Crystal	Symmetry	Case	Theory	me* [mₑ]
La4Zr3O12	R-3	-1% biaxial strain in the (0001) plane	PBEsol	1.36
Cd2ZnF6	Immm	-	PBEsol	0.37